Computed values

Compound & Symmetry & Functional & Remark & Density of electronic states g(E) within roughly 0.4 eV on either side of the Fermi level [states/eV per atom] \\
\hline
MnPtSb & P4/nmm & DFT (LDA) & doubtful & 0.502 \\